First-principles data

At the HSE06 level, neutral V_Rh in La4Rh3 [I-43d, #220] (Rh-rich limit, 28-atom supercell) (remark: doubtful: it includes the strain energy of another functional's geometry) shows a defect formation energy of 1.37 eV.

At the MACE-MPA-0+D3(BJ) (machine-learned potential) level, neutral V_K (site 2 of 3) in ordered K1.5Na0.5ZnSn [Pm, #6] (32-site supercell, all Δμ = 0 relative to the elemental phases) shows a defect formation energy of 1.06 eV.

According to HSE06, neutral V_Ge in LaZnRhGe2 [I-4m2, #119] (25-site supercell, all Δμ = 0 relative to the elemental phases) (remark: doubtful: it includes the strain energy of another functional's geometry) has a defect formation energy of 1.71 eV.

According to r2SCAN+rVV10, neutral Ni_Au in Au2Ni3Sn2 [R-3m, #166] (28-site supercell, all Δμ = 0 relative to the elemental phases) has a defect formation energy of 0.42 eV.